Simulation summary

the reaction Hf(CH3)(Cp)* → Hf(CH3)* + (Cp)* on Hf/N-terminated HfN(100) was studied in r²SCAN+rVV10//rev-vdW-DF2 (remark: this method puts whole depositions too far uphill), where its energy change of the surface reaction, each species adsorbed on its own equals 1.18 eV.
Within r²SCAN+rVV10, a surface O atom (bonded to 2 H and Zn; donating an H bond to O; 0.6 Å above the adsorbate-free surface's top heavy atom) beside intact adsorbed BCl3 on hydroxyl-terminated wurtzite ZnO(0001) with bridging OH at a surface density of 5.6 nm⁻² (areal coverage of 0.92 per square nanometer) (remark: the slab has an unscreened polarization field; at best metastable, as a reacted form is lower; a bond of the surface opens) is found to have a shortest O–H bond length of 0.96 Å, a length of the longest oxygen–hydrogen bond of 1.05 Å, an interatomic distance between bonded O and Zn atoms of 2.01 Å and a length of the hydrogen bond donated to oxygen, measured between H and the acceptor of 1.43 Å.